In4N3P (P3m1) by PBEsol → DOS near E_F (about ±0.2 eV) 0.101 states/eV per atom
CaNS3 (R-3) by PBE+D3(BJ) → DOS near E_F (about ±0.2 eV) 0.148 states/eV per atom
AlZn2V (P4/mmm), biaxial ε_∥ = -3%, (100) plane by LDA → DOS near E_F (about ±0.2 eV) 0.314 states/eV per atom, ⟨v_F⟩ 4.590 10⁵ m/s, strain energy 22.80 meV per atom, half-trace of the in-plane stress tensor (compression negative) -9.939 GPa
silicon carbide (P-6m2) by r²SCAN → DOS near E_F (about ±0.2 eV) 0.258 states/eV per atom, ⟨v_F⟩ 11.46 10⁵ m/s, energy difference ΔE with respect to the P3m1 phase 1477 meV per atom
YAu2Tl (Fm-3m) by PBEsol → DOS near E_F (about ±0.2 eV) 0.426 states/eV per atom, ⟨v_F⟩ 8.743 10⁵ m/s
NbNaF3 (Pm-3m), 12 GPa by vdW-DF-cx → DOS near E_F (about ±0.2 eV) 0.968 states/eV per atom
In3Cd2RhCe (P-4m2) by PBEsol → DOS near E_F (about ±0.2 eV) 1.201 states/eV per atom, spin polarization near the Fermi level 56.57 %, highest spin moment of any atom 0.609 μB
CSi2 (P-3m1), +1.5% [11-20] uniaxial strain, lateral dimensions fixed by PBE → DOS near E_F (about ±0.2 eV) 0.207 states/eV per atom